Simulation summary

| formula | case | functional | remark | result |
|---|---|---|---|---|
| reactant complex of the gas-phase addition Nb((CH3)3CN)(N(CH3)2)3 + BH3 → NbH(BH2NC(CH3)3)(N(CH3)2)3 | 2S+1 = 1 | r2SCAN-D4//ωB97X-D3(BJ) | not checked against measurements | ΔH(298 K) relative to separated reactants -197.8 kJ mol⁻¹ |
| the gas-phase dissociation ScCp2(SH) → ScCp2 + SH | - | PBE0-D3(BJ)//ωB97X-D3(BJ) | not checked against measurements | BDE at 0 K 3.78 eV |